First-principles data

[r2SCAN+rVV10] α-cristobalite SiO2(101) slab bearing 4.9 single silanols (≡Si-OH) per square nanometer of surface, band of the O-H stretch of weakly hydrogen-bonded OH bonded to Si (one mode per cell) at the reacting site before the step O-MoCl4* + N2H4 → O-MoCl3(NHNH2)* + HCl (earlier: MoCl5 binds at O-H and loses Cl as HCl), 1.6 nm² per periodic cell: average bond length for the stretching mode = 0.968 Å, longitudinal Cartesian force constant between the bonded atoms = 46.1 eV/Å², H-bond contact distance between H and Cl = 2.33 Å